According to hybrid DFT (HSE06), orthorhombic MoSi₃C₄ (Amm2) (under 6 GPa pressure) has a mean density of states in a window of roughly ±0.2 eV centred on EF of 0.108 states/eV per atom.
According to r²SCAN+D3(BJ), monoclinic TaMo₂Se₆ (Cm) (under biaxial strain of -1.6% in the (001) plane) has a mean density of states in a window of roughly ±0.2 eV centred on EF of 0.394 states/eV per atom, a ΔE vs. the undeformed cell of 7.712 meV atom⁻¹ and a direction-averaged in-plane stress σip (positive for tension) of -3.640 GPa.
At the MS-PBEl level, MgTi4N5 (Immm) shows a mean density of states in a window of roughly ±0.2 eV centred on EF of 0.307 states/eV per atom.
According to DFT-PBEsol, HfTi3Si2Ge2 (Pm) has a mean density of states in a window of roughly ±0.2 eV centred on EF of 0.296 states/eV per atom.
At the AM05 level, tetragonal Pt₄Au₃Sn (I4/mmm) (in the unit cell of Pt₄Cu₃Sn) shows a mean density of states in a window of roughly ±0.2 eV centred on EF of 0.323 states/eV per atom.
At the r²SCAN-L level, tetragonal In₂AlAs₃ (I4/mmm) shows a mean density of states in a window of roughly ±0.2 eV centred on EF of 0.509 states/eV per atom.
According to DFT-PBEsol, SrPdP (P63/mmc) has a mean density of states in a window of roughly ±0.2 eV centred on EF of 0.590 states/eV per atom, a Hill shear modulus of 36.71 GPa, an E_Hill of 96.01 GPa, an elastic tensor component C11 of 164.4 GPa, an elastic tensor component C12 of 95.13 GPa and an elastic tensor component C13 of 41.05 GPa.
According to hybrid DFT (HSE06), tetragonal MnCo₂In₃ (P4/mmm) has a mean density of states in a window of roughly ±0.2 eV centred on EF of 0.428 states/eV per atom, a near-EF spin polarization of -60.67 % and a maximum local spin moment of 3.959 Bohr magnetons.